Simulation summary

compound; symmetry; system; functional; remark; lattice thermal conductivity κL at 200 K [W/(m K)]; lattice thermal conductivity κL at 400 K [W/(m K)]; lattice thermal conductivity κL at 600 K [W/(m K)]
monoclinic ZrO2; P21/c, no. 14; N_O, 3-fold O site, q = -1, 1e20 cm⁻³ defects, no phonon-carrier scattering, isotropic average; PBEsol (partly with r2SCAN force constants) + T-matrix and Boltzmann transport; "the same calculation in r2SCAN missed its lab check on dopants that give free carriers; the defect's scattering is probably a little low; the host's anharmonic force constants fit less well than usual"; 17.0; 7.78; 5.32
α-Ga2O3; -; As_O, q = -1, defect density 1×10²⁰ cm⁻³, without phonon-carrier scattering, orientational average; r2SCAN + T-matrix and Boltzmann transport; "this method missed its lab check on dopants that give free carriers; the defect's scattering is probably a little low"; 16.5; 8.93; 6.31
zincblende Ge0.5Si0.5; -; Re_Si, ordered structure, -1 charge state, defect concentration 1×10²⁰ cm⁻³, electron-phonon scattering neglected; PBEsol (partly with r2SCAN force constants) + T-matrix and Boltzmann transport; "the same calculation in r2SCAN missed its lab check on dopants that give free carriers; the real, disordered material conducts heat much less well"; 48.4; 29.2; 21.8
3C-SiC; F-43m; Cr on Si's site, neutral, 2 unpaired electrons, 1e20 defects/cm³; HSE06 (partly with r2SCAN force constants) + T-matrix and Boltzmann transport; "the same calculation in r2SCAN missed its lab check; leaves out scattering by the defect's spin or reorientation; may not be converged in the phonon mesh; from a small supercell, whose images affect the defect strongly"; 460; 224; 154
α-Al2O3; -; As_Al, isotropic average, with 1e20 neutral defects per cm³; HSE06 (partly with r2SCAN force constants) + T-matrix and Boltzmann transport; the same calculation in r2SCAN missed its lab check; 45.7; 20.8; 14.2
zincblende GaAs; F-43m, no. 216; H_As, charge state 0, off-center H resembling a vacancy-interstitial pair, defect density 1e20 cm⁻³; HSE06 (partly with r2SCAN force constants) + T-matrix and Boltzmann transport; "the same calculation in r2SCAN missed its lab check; from a small supercell, whose images affect the defect strongly; rough, as an atom is too loosely held to be harmonic"; 16.9; 11.4; 8.83
C; Fd-3m, no. 227; In_C, charge state +1, 2 unpaired electrons, free-carrier scattering neglected, defect concentration 1 × 10²⁰ cm⁻³; HSE06 (partly with r2SCAN force constants) + T-matrix and Boltzmann transport; "the same calculation in r2SCAN missed its lab check on dopants that give free carriers; leaves out scattering by the defect's spin or reorientation; rough, as its spin state depends on the k-points"; 557; 376; 358
wurtzite ZnO; -; vanadium at the Zn position, q = +3, defect density 1×10²⁰ cm⁻³, without phonon-carrier scattering, orientational average; PBEsol (partly with r2SCAN force constants) + T-matrix and Boltzmann transport; "the same calculation in r2SCAN missed its lab check on dopants that give free carriers; the defect's scattering is probably a little low"; 36.8; 19.6; 13.2
beta-Si3N4; P63/m; P on Si's site, charge +1, no free-carrier scattering, 1e20 defects/cm³, averaged over directions; r2SCAN + T-matrix and Boltzmann transport; "this method missed its lab check on dopants that give free carriers; the defect's scattering is probably a little low; this method makes the pure crystal's conductivity far too high"; 335; 128; 77.2
c-BP; -; In_B, charge q = 0, n_def = 1×10²⁰ cm⁻³; HSE06 (partly with r2SCAN force constants) + T-matrix and Boltzmann transport; "the same calculation in r2SCAN missed its lab check; from a small supercell, whose images affect the defect strongly"; 206; 118; 89.7
2H-AlN; -; Cl_N, q = +2, defect density 1×10²⁰ cm⁻³, without phonon-carrier scattering, orientational average; PBEsol (partly with r2SCAN force constants) + T-matrix and Boltzmann transport; "the same calculation in r2SCAN missed its lab check on dopants that give free carriers; the defect's scattering is probably a little low"; 237; 113; 78.7
rocksalt MgO; -; Cd_Mg, charge q = 0, n_def = 1×10²⁰ cm⁻³; PBEsol (partly with r2SCAN force constants) + T-matrix and Boltzmann transport; the same calculation in r2SCAN missed its lab check; 58.2; 31.6; 20.8
diamond cubic Si; -; Er_Si, defect charge -1, Er in a relaxed off-site position, scattering by free carriers excluded, 1e20 defects per cm³; PBEsol (partly with r2SCAN force constants) + T-matrix and Boltzmann transport; "the same calculation in r2SCAN missed its lab check on dopants that give free carriers; from a small supercell, whose images affect the defect strongly; rough, as it relaxed to another structure than r2SCAN's; that move may be an artifact of one k-point; rough, as its distortion may be an artifact of one k-point"; 39.2; 25.9; 20.1
zincblende BAs; -; F_As, neutral, F relaxed off-center, defect concentration 1 × 10²⁰ cm⁻³; PBEsol (partly with r2SCAN force constants) + T-matrix and Boltzmann transport; "the same calculation in r2SCAN missed its lab check; from a small supercell, whose images affect the defect strongly"; 131; 79.7; 63.5
GaInZnO4; R3m, no. 160; Nb_Ga, ordered structure, charge state +2, phonon-carrier scattering neglected, defect concentration 1×10²⁰ cm⁻³, directionally averaged; r2SCAN + T-matrix and Boltzmann transport; "this method missed its lab check on dopants that give free carriers; the defect's scattering is probably a little low; the real, disordered material conducts heat much less well"; 36.5; 15.8; 10.2
diamond-cubic Ge; Fd-3m; Mg on Ge's site, charge -2, no free-carrier scattering, 1e20 defects/cm³; PBEsol (partly with r2SCAN force constants) + T-matrix and Boltzmann transport; "the same calculation in r2SCAN missed its lab check on dopants that give free carriers; the host's gap nearly or wholly closes in this functional; sensitive to a small gap between the defect's levels"; 38.8; 22.1; 15.3
zincblende InAs; F-43m, no. 216; Si_i, charge state +2, free-carrier scattering neglected, defect concentration 1 × 10²⁰ cm⁻³; PBEsol (partly with r2SCAN force constants) + T-matrix and Boltzmann transport; "the same calculation in r2SCAN missed its lab check on dopants that give free carriers; the defect's scattering is probably a little low; the host's gap nearly or wholly closes in this functional"; 20.1; 10.2; 6.66
zincblende InP; F-43m, no. 216; C_In, charge state +1, free-carrier scattering neglected, defect concentration 1 × 10²⁰ cm⁻³; r2SCAN + T-matrix and Boltzmann transport; "this method missed its lab check on dopants that give free carriers; the defect's scattering is probably a little low"; 34.0; 19.8; 13.9
wurtzite BeO; P63mc; Mg on Be's site, charge -2, no free-carrier scattering, 1e20 defects/cm³, averaged over directions; PBEsol (partly with r2SCAN force constants) + T-matrix and Boltzmann transport; "the same calculation in r2SCAN missed its lab check on dopants that give free carriers; the defect's scattering is probably a little low"; 115; 87.4; 70.5
c-In2O3; -; N_O, neutral charge state, 1 unpaired electron, defect concentration 1 × 10²⁰ cm⁻³; PBEsol (partly with r2SCAN force constants) + T-matrix and Boltzmann transport; "the same calculation in r2SCAN missed its lab check; leaves out scattering by the defect's spin or reorientation"; 19.4; 8.72; 5.87
rutile GeO2; -; S_O, isotropic average, with 1e20 neutral defects per cm³; PBEsol (partly with r2SCAN force constants) + T-matrix and Boltzmann transport; the same calculation in r2SCAN missed its lab check; 56.5; 26.7; 17.6
AlSb; F-43m, no. 216; Ga_Al, charge q = 0, n_def = 1×10²⁰ cm⁻³; HSE06 (partly with r2SCAN force constants) + T-matrix and Boltzmann transport; the same calculation in r2SCAN missed its lab check; 71.6; 37.0; 23.8
zincblende AlAs; F-43m, no. 216; N_As, charge q = 0, n_def = 1×10²⁰ cm⁻³; HSE06 (partly with r2SCAN force constants) + T-matrix and Boltzmann transport; the same calculation in r2SCAN missed its lab check; 67.5; 37.7; 26.5
wurtzite GaN; -; Zn_Ga, q = -1, defect density 1×10²⁰ cm⁻³, without phonon-carrier scattering, orientational average; r2SCAN + T-matrix and Boltzmann transport; "this method missed its lab check on dopants that give free carriers; the defect's scattering is probably a little low"; 304; 138; 90.6